According to r2SCAN, NaSbF6 (space group No. 225) (+3% uniaxial deformation along [111]) has a strain-induced change in total energy of 0.497 meV/atom. According to PET-MAD-S 1.6 (machine-learned potential), HfOs (space group No. 221) has an incompressibility of 201 GPa.